DFT results

Sc2GaAl5 (P4/mmm), temperature: 77 / self-consistent phonons (a learned potential corrected by r2SCAN, on DFT's structure as the potential relaxed it when warm) / lowest static phonon frequency in the supercell at 77 K (SCPH, r2SCAN-corrected potential) 81 cm-1 / static frequency of the softest cell-doubling mode at 77 K (SCPH, r2SCAN-corrected potential) 81 cm-1 / static frequency of the lowest Γ-point optical phonon at 77 K from SCPH with an r2SCAN-corrected potential 135 cm-1 / σ^A (77 K, SCPH, r²SCAN-corrected MLIP, incl. zero-point motion) 0.10 / SCPH volume V at T = 77 K with an interatomic potential corrected to the r2SCAN level 17.07 A^3/atom / F$_{vib}$(77 K, SCPH, r2SCAN-corrected MLIP) 42.8 meV/atom